NiAl (Pm-3m), step along [011] on the Al-ended (100) surface, unreconstructed, one layer high, from the vicinal (3 -1 1) surface with terraces 6.1 Å wide, second lowest-energy edge termination in PBEsol at midway chemical potentials, whose least coordinated atom is Al with 6 neighbours, stoichiometric by PBEsol => reduction in step energy per period due to relaxation 127 meV, additional missing neighbours per period along the step compared with the terraces (within 2.98 Å) 6, unit cell length along the step edge 4.05 Å, step height h 2.86 Å
Ru (P63/mmc, hexagonal), non-close-packed step running along [1-100] on the (0001) surface, non-reconstructed (1 1 -2 14) vicinal with single-height steps separating terraces of width 9.4 Å, per-step average over the alternating pair by PBEsol => reduction in step energy per period due to relaxation 209 meV, additional missing neighbours per period along the step compared with the terraces (within 3.15 Å) 4, unit cell length along the step edge 4.65 Å, step height h 2.12 Å